Simulation summary

crystal & space group & system & method & remark & result \\
\hline
AuGaSeTe & P4/mmm & - & MACE-MPA-0 (machine-learned potential) & without LO-TO splitting & highest zone-center phonon 135 cm-1 \\
Sb2SeTe2 & - & two-dimensional crystal, uniaxial strain εxx = +1.5%, x ∥ shortest lattice vector & DFT-PBEsol & doubtful & ionization potential 5.0 eV \\
Ga3AlN4 & P3m1 & - & DFT-PBEsol & - & lattice constant a 3.164 Å; lattice constant c 10.28 Å; density 5.444 g/cm³; mean distance to the nearest neighbour 1.924 Å \\
BaSrZr2O6 & Amm2 & - & HSE06@PBE & - & calculated smallest direct gap 5.464 eV \\
Ag5CuSn2 & Pm & - & DFT-PBE & - & density of states within about 0.2 eV of the Fermi level 0.278 states/eV per atom \\
Sr3GeS & P3m1 & biaxially strained by +3% in the (0001) plane & DFT-PBEsol & doubtful: the gap is so narrow that the bands may be crossed or inverted & calculated smallest direct gap 0.587 eV \\
β-Si3N4 & - & biaxially strained by +1.2% in the (0001) plane & GFN1-xTB (tight binding) & - & energy relative to the unstrained cell 4.150 meV/atom; mean in-plane stress, positive in tension 4.821 GPa \\
NiZnSn2 & P-3m1 & at 5 GPa & DFT-PBEsol & - & lattice constant a 4.094 Å; lattice constant c 4.899 Å; density 8.443 g/cm³; mean distance to the nearest neighbour 2.517 Å; shortest distance from Ni to its first shell of neighbours 2.449 Å; longest distance from Ni to its first shell of neighbours 2.584 Å \\
Al2Ga3N3As2 & R3m & - & DFT (LDA) & doubtful & density of states within about 0.2 eV of the Fermi level 0.196 states/eV per atom \\
GaAl5P6 & Cm & - & GW (G0W0@PBE) & - & calculated smallest direct gap 2.888 eV \\
Li2Zn2GaSb & Pm & -3.6% equibiaxial strain in (001), other strain components zero & SevenNet-l3i5 (machine-learned potential) & - & energy relative to the unstrained cell 17.69 meV/atom; mean in-plane stress, positive in tension -4.702 GPa \\
Nb5Co4P4 & I4/m & - & DFT-PBE & - & lattice constant a 9.958 Å; lattice constant c 3.517 Å \\
In5P4As & R3m & - & DFT (r2SCAN) & - & hole mass (harmonic mean over directions) 0.152 m_e \\
IrCoCu4Al6 & P2/m & pressure: 12 GPa & DFT-PBEsol & - & longest distance from Cu to its first shell of neighbours 2.388 Å; change in volume -7.007 % \\
GeSSe & - & two-dimensional crystal, biaxial in-plane strain ε = -2% & HSE06+D3(BJ) & - & calculated smallest direct gap 1.382 eV \\
InScAsI & P-6m2 & pressure: 3 GPa & rev-vdW-DF2 & - & volume 28 Å³/atom \\